Simulation summary

Formula  Symmetry  System  Functional  Remark  Principal ¹⁴N hyperfine value (smallest in size) [MHz]  Principal ¹⁴N hyperfine value (middle in size) [MHz]  Principal ¹⁴N hyperfine value (largest in size) [MHz]  Core-polarization part of the isotropic ¹⁴N hyperfine coupling [MHz]
GaN  -  O_N–V_Ga complex, charge -1, spin 1/2, about C1 symmetry, nucleus: N with 3 Ga at 1.92 to 1.93 Å, with the most spin  hybrid DFT (HSE06)  -  -1.29  -1.34  114  -39.2
Si2N2O  Cmc21  Fe on Si's site, charge -2, spin 2, about C1 symmetry, nucleus: N with 2 Si at 1.64 Å and 1 Fe at 1.98 Å, 1.98 Å from the atom with the most spin, mean of 2 alike  hybrid DFT (HSE06)  -  1.72  2.44  3.73  -0.47
beta-Si₃N₄  -  point defect Nᵢ, charge -2, spin 1/2, about C1 symmetry, nucleus: N with 3 Si at 1.76 to 1.83 Å, part of the defect and with the most spin  hybrid DFT (HSE06)  this charge is never the stable one  -11.0  -11.7  76.8  -29.9
ZnO  -  N_O–V_Zn complex, charge 0, spin 1/2, about C1 symmetry, nucleus: N with 1 O at 1.37 Å and 2 Zn at 1.99 Å, part of the defect and with the most spin  hybrid DFT (HSE06)  this charge is never the stable one  3.76  7.04  114  -36.6